First-principles data

Crystal, Symmetry, Case, experiment, Theory, Remark, Work function φ [eV]
ZrAgZnC2 (100), I-4m2, thickness t = 6.1 Å, -, r²SCAN+D3(BJ)-ATM, -, 3.6
TiNbGe2, Cmmm, "(010) surface, 9.4 Å film", -, DFT-PBEsol, -, 3.8
PdTeSe (11-20), P3m1, thickness t = 5.9 Å, -, DFT-r2SCAN, -, 5.1
Co, -, "(110)-cut slab, ca. 9 Å thick, outermost cobalt exchanged for iridium", -, DFT-PBE, -, 5.1
ordered Hf0.5Ti0.5Si2 (010), Amm2, thickness t = 5.4 Å, -, DFT-r2SCAN, -, 4.6
W2MoSi6 (100), Fmmm, thickness t = 6.8 Å, -, DFT-PBEsol, -, 4.4
Pt3Ge, C2/m, "(010) surface, 3.9 Å film", -, DFT-PBEsol, -, 5.3
NbCd3, -, "(111) film, about 12 Å thick, with Zn for the outermost Cd", -, DFT-PBE, -, 3.8
ordered Hf0.5Zr0.25Ti0.25N (010), C2/m, thickness t = 4.7 Å, -, DFT-r2SCAN, -, 3.3
NbMoAs2 (100), Imm2, thickness t = 6.7 Å, -, DFT-r2SCAN, -, 4.3
TiSSe, -, "substitutional Cl impurity at the S site (ClS) in a sheet, site fraction 1/12", -, DFT-PBE, doubtful, 5.3
Sr4In2PN (010), Amm2, thickness t = 5.9 Å, -, DFT-PBE, -, 3.0
MoGeSi, I4mm, "(110) surface, 4.6 Å film", -, DFT-PBE, -, 4.2
TaN, -, "(11-20) film, about 7 Å thick, with W for the outermost Ta", -, DFT-r2SCAN, -, 4.9
MnFeNi, P3m1, "(11-20) surface, 3.6 Å film", -, vdW-DF-C09, doubtful, 4.3
ScCoSn, Fmmm, "(110) surface, 9.1 Å film", -, DFT-PBE, -, 3.5
CoNi4Al5, P4/m, "(110) surface, 4.6 Å film", -, DFT-PBE, -, 4.4
Pd6Ge2Si (10-10), P-62m, thickness t = 17.4 Å, -, DFT-PBE, -, 4.6
TiVO4 (100), I-4m2, thickness t = 7.5 Å, -, DFT-PBEsol, -, 4.7
YSc2N3 (010), C2/m, thickness t = 4.9 Å, -, RPBE, -, 2.2
Pd3Zn, P63/mmc, "(0001) surface, 4.5 Å film", -, PW91, -, 5.0
Hf3Ge2, P4/mbm, "(100) surface, 10.7 Å film", -, DFT (LDA), -, 4.1
Ag (0001), R-3m, thickness t = 4.9 Å, Ag (Fm-3m): work function 4.3 eV (approximate), DFT-PBE, "doubtful: the k-mesh, or the interpolation on it, may be too coarse", 4.4
WN, P63mc, "(10-10) surface, 10.0 Å film", WN (phase not stated): work function 5 eV (capacitor top electrode material), DFT-PBEsol, -, 4.9
RuIr (11-20), P-6m2, thickness t = 6.8 Å, -, BLYP, -, 4.3
L11 CuNi (11-20), R-3m, thickness t = 8.7 Å, -, DFT-PBE, -, 4.5
La2BiO2, I4/mmm, "(100) surface, 6.1 Å film", -, DFT-PBE, -, 2.7
LaY (10-10), P63/mmc, thickness t = 12.7 Å, -, DFT-r2SCAN, -, 3.2
MnP-type PdSi (010), Pnma, thickness t = 3.5 Å, -, DFT-PBE, -, 4.5
PbBi (001), Fm-3m, thickness t = 12.8 Å, -, DFT-PBEsol, -, 3.9
Ni3CuSn2 (11-20), P-6m2, thickness t = 6.5 Å, -, DFT-r2SCAN, -, 4.6
TaMoAs2I2, Cm, "free-standing 2D crystal, 2-layer-thick film", -, rev-vdW-DF2, doubtful, 3.5